Simulation summary

[r2SCAN+rVV10] non-crystalline Si3N4 with areal densities of 4.3 fluorine atoms/nm² and 4.3 NH groups/nm², etch step (*N)3SiF + H(g) → (*N)2SiHF + *N• (H• breaking the Si-N back bond, from the Si side), at a site with one Si that starts bonded to F at 1.58, N at 1.73, N at 1.77 and N at 1.80 Å, whose 1.80 Å bond breaks, 1.16 nm² cell (remark: this method missed its lab check on barriers; a lower path may exist; its edge-sharing tetrahedra may be unusually reactive; one patch of a glass that a learned potential made; one site of one small amorphous model; semilocal DFT tends to lower or remove radicals' barriers; the surface is metastable, as it has a lower form): activation energy from the adsorbed state = 0.47 eV, transition-state energy relative to the separated reactants = 0.30 eV, activation energy of the reverse reaction = 0.91 eV, overall activation barrier ΔE‡ (largest uphill difference between any state and a subsequent one) = 0.47 eV
[r2SCAN+rVV10] a shorted capacitor of polar (Pca21) ZrO2 (001) between Ti-ended TiN(111) electrodes, 8 cation planes thick, rock-salt TiN strained to fit the film, abrupt single-domain model, polarization counted from cubic fluorite, with 1/2 O removed and 1/2 N added for each outermost cation at its top interface, polarized away from the top interface (remark: not checked against measurements; a band edge is near the Fermi level in r2SCAN+rVV10, so carriers may spill into the film; electrons in the film probably pin an interface's barrier; a band edge is near the Fermi level in r2SCAN+rVV10, so carriers may spill into the film in the reference capacitor; electrons in the film probably pin an interface's barrier in the reference capacitor): electron barrier shift ΔΦe at the upper interface (nonstoichiometric minus stoichiometric) = 0.13 eV
[rev-vdW-DF2//r2SCAN+rVV10] H-terminated InN(0001), reaction SiH2Cl2(g) + H* → SiH2Cl* + HCl(g) (exchange with a surface group; the molecule's Cl atom bonds to the surface group's H atom, and the rest of the molecule stays on the surface) at a surface In atom, H on three top atoms in four, 1.30 nm² cell (remark: not checked against measurements; other bonds change too): reaction energy from separated reactants to separated products = 0.47 eV, product-complex energy relative to the separated reactants (products adsorbed, not yet desorbed) = -0.22 eV, ΔE_des of the gaseous product = 0.69 eV
[HSE] interstitial O atom near the interface of a Si4O5N2 layer on Si(001), 2.7 Å into the amorphous Si4O5N2 from interface 1, bonded to 1 N + 1 Si at charge 0, bonded to 2 Si at charge -2 (remark: one site in one model; not converged with the cell's size; this method missed its lab check; includes rebonding): ΔQ between the relaxed geometries of charge states -1 and -2 = 5.1 amu^½ Å
[r2SCAN with a full core hole] non-crystalline Ga-Zn oxide of metal composition Ga:Zn = 1:2, O atom (neighbours Ga at 1.83 Å (which has 4 O), Zn at 1.99 Å (4 O), Zn at 2.12 Å (4 O), Zn at 2.13 Å (5 O)), defect-free, quenched sample 2, 1 eV broadening, energy scale calibrated to ZnO's measured peak (remark: not checked against measurements; a learned potential made the glass): X-ray absorption cross-section σ at O K-edge peak 1 of 3 = 0.95 Mb, X-ray absorption cross-section σ at the 2nd of 3 O K-edge peaks = 1.04 Mb, O K-edge absorption cross section at the 3rd of 3 peaks = 0.41 Mb
[DD-PBE0 on HSE06 geometries] monoclinic HfO2 (P21/c), Sr on Hf's site next to interstitial Li, charge 0, spin 1/2, about C1 symmetry (remark: this charge is never the stable one): total spin population on the Hf atoms = -0.03 electrons, total spin population on the Li atoms = 0.00 electrons, total spin population on the O atoms = 1.02 electrons, total spin population on the Sr atoms = 0.01 electrons
[spin-polarized r2SCAN+rVV10 on geometries relaxed without spin] RuAl(110)/Pca2_1-Hf0.5Zr0.5O2(001)/RuAl(110) heterostructure under short-circuit boundary conditions, 8 cation planes thick, ordered alloy, CsCl-type RuAl strained to fit the film, abrupt single-domain model, polarization counted from cubic fluorite, with 1 O added for each outermost cation at its top interface (remark: not checked against measurements; an electrode reconstructed): energy difference between polarization states (up minus down) = -0.29 J/m2
[r2SCAN on r2SCAN+rVV10 geometries] amorphous phase of Ta3N5, reaction Ta-N + H2S → Ta-SH + H-N of one molecule with one Ta-N bond, lowest found in a search over such bonds (remark: barely checked against measurements; a learned potential made the glass; probably about 0.2 eV too low, to judge by coupled cluster on molecules; the search is unsure in glasses with a metal; the molecule may have easier ways to react; the attacked bond doesn't fully break): energy of the transition state with respect to the separated reactants (free molecule and glass) = 2.34 eV
[r2SCAN+rVV10] a single Mn adatom on monolayer WSe2 under 1.5% of biaxial tension (remark: this method missed its lab check on metal adatoms): E_ads (vs. isolated atom, negative = bound) = -0.587 eV
[RPBE] V (Im-3m): unit-cell edge length a = 3.020 angstrom; vs observed: a = 3.03 Å (bcc)
[r2SCAN+rVV10] 6-cation-layer rutile (P42/mnm) GeO2(100) slab in vacuum, 2×2 cell, with 3 H2O taken up on each face per 51 Å² cell (remark: the same calculation in HSE06 missed its lab check; sensitive to the arrangement of H; the k-mesh can miss a band edge): ionization energy from the bulk VBM averaged over both surfaces = 6.78 eV
[LAK on r2SCAN geometries] 4H-SiC (P63mc) with Tl on 6.25% of the C sites (3.0×10²¹ cm⁻³), periodic array of neutral dopants, site beside 4 Si (hexagonal), at the undoped r2SCAN lattice, site symmetry 3m, no spin-orbit coupling (remark: not checked against measurements; the structure may be peculiar to so small a cell; another form is close in energy, and other methods may prefer it): computed average energy of the Tl p in-gap band measured from the valence-band maximum = 2.17 eV, computed onset of the Tl p impurity band in the band gap, measured from the valence band top = 1.52 eV, computed top of the in-gap Tl p band, measured from the valence band maximum = 2.85 eV, occupation of the in-gap Tl p state = 84 %, Tl site projection of the Tl p impurity level in the gap = 32 %
[ωB97X-D3(BJ)] the transition state of the gas-phase oxidative addition Rh(Me-amd)(CO)2 + CH3OH → RhH(Me-amd)(CH3O)(CO)2, singlet path; Me-amd: N,N'-dimethylacetamidinate: breaking O–H bond length = 1.45 angstrom, Mayer bond order (MBO) of the O–H bond being broken = 0.30, d(Rh–O) of the forming bond = 2.09 angstrom, Mayer bond index for the forming Rh-O bond = 0.48, d(Rh–H) of the forming bond = 1.58 angstrom, Mayer bond index for the forming Rh-H bond = 0.64
[r2SCAN+rVV10//rev-vdW-DF2] CpH adsorbed on Al/Cu-terminated θ-CuAl2(101) (remark: the same calculation in rev-vdW-DF2 missed its lab check): energy of adsorption (negative = exothermic) = -0.94 eV, E_f (vs. CH4(g), H2(g)) = 5.83 eV
[PBEsol on HSE06 geometries] wurtzite GaN (P63mc), Fe on Ga's site next to Zn on Ga's site, charge 0, spin 2, about C1 symmetry, nucleus: Ga with 4 N at 1.94 to 1.97 Å, 3.21 Å from the atom with the most spin: ⁶⁹Ga nuclear quadrupole coupling eQV_zz/h = 9.09 MHz, Voronoi spin population of the atom = 0.014 electrons
[r2SCAN ΔSCF on HSE06 geometries] Si3N4 on the polar faces of GaN, Si atom (bonded to 3 N at 1.75 to 1.85 Å and 2 Si at 2.28 to 2.47 Å; 1.3 Å from the defect's centre; 4.7 Å into the amorphous Si3N4 from the interface at the N face (000-1) of GaN) at an N vacancy (charge -1; 5.3 Å into the amorphous Si3N4 from the interface at the N face (000-1) of GaN) in a stack (remark: atoms' shifts narrowly missed their lab check; one small model of the interface; the frozen core made Si's shifts 12% too large in test molecules): Si 2p CLS vs. mean BE inside defect-free a-Si3N4 = -1.96 eV
[harmonic transition-state theory on rev-vdW-DF2] reaction Mo(PF3)6* → Mo(PF3)5* + PF3* on Si-terminated tetragonal MoSi2(112) precovered with 1.8 PF3 per nm², 1.65 nm² cell (remark: this method missed its lab check on clean surfaces' barriers; counts from the reactant's rearranged layer; may be too fast, as any rise to the separated fragments isn't counted): log10 of the reactive uptake coefficient at 300 °C, excluding site blocking by the layer = -10.2
[HSE] 4H-SiC, C-site F next to Si-site vanadium, 4H polytype, charge +2, spin 1, on the hexagonal site of C and the quasi-cubic site of Si, about C1 symmetry, nucleus: V with 3 C at 1.99 to 2.03 Å and 1 F at 2.06 Å, part of the defect and with the most spin (remark: transition-metal guests' couplings missed their lab check; the orbital term is left out, and may be large): A_iso(⁵¹V) = -80.7 MHz, vanadium-51 axial hyperfine parameter b (with A∥ = a + 2b) = 13.9 MHz
[r²SCAN] amorphous In-Ga-Zn oxide (In:Ga:Zn = 1:4:1), O atom (bonded to 2 In, 1 Ga and 1 Zn; 2.52 Å from the defect) at an O vacancy holding one H (charge -1; as H on metal; the missing O was bonded to 1 In and 2 Ga; nearest metals In at 1.7 Å, Ga at 1.9 Å, Ga at 1.9 Å, Ga at 3.2 Å and Ga at 3.6 Å) (remark: such values missed their lab check; a learned potential made the glass; metals trap two of the electrons, and in HSE06 such forms are almost never as stable as charge +1): nuclear quadrupole coupling constant C_Q of ¹⁷O = -2.78 MHz, asymmetry parameter η of the electric field gradient tensor = 0.89
[RPBE-D3(0) on r2SCAN+rVV10 geometries] B/1H-WSe2 (one B atom, pristine free-standing monolayer) (remark: r2SCAN+rVV10 missed the one such barrier measured; bonds of the sheet break open; a lower site may be missing; the top is no saddle, but the path's highest minimum; only between two bound sites, not for getting free; partly strain, at r2SCAN+rVV10's lattice constant): penetration barrier with respect to the deepest adsorption minimum = 0.99 eV
[HSE06 (relaxed in HSE06) + transition-state theory with r2SCAN prefactors] Cl on O's site in amorphous InGaZnO4 of low density (5.24 g/cm³), mean over sites (remark: a learned potential made the glass; not checked against measurements; only 4 of 8 sites gave a value; a lower hop is often missed; one hop doesn't show how mobile it is): log10 of the lowest-barrier hop rate per second, charge +1, Cl moving to another site, at 100 °C = -6.9, log10 of the lowest-barrier hop rate per second, charge +1, Cl moving to another site, at 250 °C = -1.2, log10 of the lowest-barrier hop rate per second, charge +1, Cl moving to another site, at 400 °C = 2.0
[r²SCAN] non-crystalline Ga-Zn oxide of metal composition Ga:Zn = 1:5, O atom (bonded to 1 Ga and 2 Zn; 3.47 Å from the defect) at interstitial H (charge -1; as a hydroxyl; nearest metals Zn at 2.4 Å, Ga at 2.4 Å, Zn at 2.5 Å, Zn at 2.7 Å and Zn at 2.7 Å) (remark: such values missed their lab check; a learned potential made the glass; metals trap two of the electrons, and in HSE06 such forms are almost never as stable as charge +1; includes a lasting rearrangement of the glass): nuclear quadrupole coupling constant C_Q of ¹⁷O = 3.30 MHz, asymmetry parameter η of the electric field gradient tensor = 0.49
[r2SCAN on r2SCAN+rVV10 geometries] am-SiO2 with a surface F concentration of 4.1 at./nm², Al atom (bonded to 3 Cl, and to O of the surface) of intact adsorbed AlCl3, coverage 0.69 per nm² (remark: one small patch, and a learned potential made the glass; the surface is metastable, as it has a lower form): Q_Bader of Al (ground state) = 2.40 e, final-state partial charge on Al from Bader analysis, including the charge of the core hole = 2.62 e, Bader electron gain ΔN of the adsorbate in response to core ionization (overestimates the transferred charge) = 0.12
[r²SCAN] zinc-blende GaAs, nearest-neighbor O_As–H_i pair, charge +2, Cs symmetry, local vibrational mode: the 3rd highest of 5, a bend or wag of H across its bond to O: harmonic vibrational frequency = 532 cm^-1, harmonic vibrational frequency (64-site supercell, single k-point) = 535 cm^-1, harmonic frequency with the defect's H replaced by D = 412 cm^-1, harmonic vibrational frequency with ¹⁸O substituted for ¹⁶O at the defect O atom = 527 cm^-1
[r²SCAN] TiB2 (P6/mmm), interstitial In (In_i) diffusion: Bader charge on In at the saddle point = 0.26 e, local magnetic moment on In in the transition state = 0 Bohr magnetons, saddle-point relaxation volume = 28.7 Å³, closest In-B contact in the saddle-point configuration = 2.07 angstrom, closest In-Ti contact in the saddle-point configuration = 2.22 angstrom
[r²SCAN] TiAlN2 (I41/amd), interstitial B, most stable site, B next to 3 N and 1 Al: QTAIM atomic charge q(B) = 1.40 e, Bader atomic volume of boron = 3.1 Å³
[ωB97X-D3(BJ)] transition state of the gas-phase oxidative addition Pt(acac)2 + CH3CH2I → Pt(C2H5)(acac)2I, singlet path; acac: acetylacetonate: magnitude of the imaginary vibrational frequency = 278 cm^-1, net Hirshfeld charge on the first reactant moiety = -0.12 e
[PBEsol on HSE06 geometries] alpha-Al2O3, nearest-neighbor La_Al–Zr_Al pair, charge 0, spin 1/2, about C3 symmetry, nucleus: Zr with 6 O at 2.08 to 2.13 Å, part of the defect and with the most spin (remark: hardly checked against measurements for such a metal; the orbital term is left out, and may be large; the isotropic part lacks core polarization): axial hyperfine parameter b of ⁹¹Zr (defined by A∥ = a + 2b) = -18.6 MHz
[rev-vdW-DF2] bare Cu(100) surface, ordered monolayer of the carboxylic acid C13H10O2 (R-COOH → RCOO* + ½ H2, R = biphenyl-4-yl), 5.26 molecules per nm², 2 per cell (remark: this kind of calculation missed its lab check; such tilts were far too large): average cant angle of the tails, measured from the surface normal = 7.5 degrees
[r²SCAN] monoclinic Ga2O3, Rh_Ga, on the Ga site with 6 O neighbours at a mean 2.00 Å, net spin 1 μB at charge +1 and 0 μB at charge 0 (remark: the host also self-traps holes; from an extrapolated curve; such barriers missed their lab check, and real ones can be far lower): classical hole-capture energy barrier from the crossing of the configuration-coordinate curves, initial charge 0 = 0.04 eV
[r2SCAN+rVV10] Si0.5Ge0.5(100)-(2×1), with one H on each dimer atom, etch step (*Ge)(*Si)(*SiH)GeF + HF(g) → (*Ge)(*Si)GeF2 + *SiH2 (HF breaking the Ge-Si dimer bond), at the Ge that starts bonded to F at 1.77, Si at 2.40, Si at 2.46 and Ge at 2.44 Å, whose 2.46 Å bond breaks, 1.22 nm² cell (remark: one random arrangement of the alloy): out-of-plane dipole change per cell at the transition state (relative to the surface before reaction, positive outwards) = 0.04 e Å, charge q on the reacting Ge at the TS geometry by Hirshfeld partitioning = 0.27 e, charge q on the reacting Si at the TS geometry by Hirshfeld partitioning = 0.00 e, charge q on the reacting F at the TS geometry by Hirshfeld partitioning = -0.13 e, charge q on the reacting H at the TS geometry by Hirshfeld partitioning = 0.08 e, change in surface-normal dipole per cell with products adsorbed vs. the pre-reaction surface (outward positive) = -0.03 e Å
[LC-ωPBE-D3(BJ)/SMD//B3LYP-D4] Si(NH2)(OH)2-N(SiH3)2 + HF reaction in water (Si–N bond breaking, silicon nitride cluster model), 3 further explicit waters, etchant at 1 mol/L, associative path (remark: this method missed its lab check; in ωB97M-V/SMD it lies below a neighboring minimum, so is no barrier from that side): Gibbs energy ΔG of transition state 3 (hydrogen transfer step) with respect to infinitely separated reactants at 25 °C = 33.9 kJ/mol